{"formula": "In4TeSe2S", "sg": "Pm", "xc": "RPBE", "me* [mₑ]": 0.10}
{"formula": "Sn3GeF8", "sg": "C2", "xc": "PBEsol", "me* [mₑ]": 0.72}
{"formula": "HfO2", "sg": "P42/nmc", "xc": "r2SCAN", "remark": "doubtful: the result may have an error that comes from the set-up or the analysis", "me* [mₑ]": 0.86}
{"formula": "WMo3S5Se3", "sg": "Pm", "xc": "LAK", "me* [mₑ]": 0.70}
{"formula": "monoclinic InSe", "xc": "LDA", "me* [mₑ]": 0.21, "lab value": "InSe (phase not stated): electron mass 0.143 m_e"}
{"formula": "rhombohedral WS2", "case": "sheet, 2-layer", "xc": "LDA", "me* [mₑ]": 0.63}
{"formula": "ordered InSe0.75S0.25", "sg": "Cm", "xc": "PBE+D3", "me* [mₑ]": 0.09}
{"formula": "BaSrCu4O4", "sg": "I-4m2", "xc": "PBE+U", "me* [mₑ]": 0.56}
{"formula": "TlAlBr4", "sg": "C2/m", "case": "sheet, 1 monolayer", "xc": "rev-vdW-DF2", "me* [mₑ]": 0.57}
{"formula": "In6Se5S", "sg": "Cm", "case": "sheet, 2-layer", "xc": "PBE+D3(BJ)", "me* [mₑ]": 0.16}
{"formula": "Pb4HfZr3S12", "sg": "Pm", "xc": "WC", "me* [mₑ]": 0.69}
{"formula": "ordered Cs0.75K0.25Cl", "sg": "Im-3m", "xc": "r2SCAN", "me* [mₑ]": 0.46}
{"formula": "ZnCdBi4O12", "sg": "Pm", "xc": "r2SCAN", "remark": "doubtful: the gap is so narrow that the bands may be inverted", "me* [mₑ]": 0.34}
{"formula": "BiSbSeTe2", "sg": "P21/m", "case": "sheet, 1 layer", "xc": "PBE+D3(BJ)", "me* [mₑ]": 0.10}
{"formula": "alpha-HgI2", "sg": "P42/nmc", "case": "sheet, 2 layers", "xc": "r2SCAN+D3(BJ)", "me* [mₑ]": 0.31}
{"formula": "AsSbI6", "sg": "R3", "xc": "PBE+D3(BJ)", "remark": "doubtful", "me* [mₑ]": 0.48}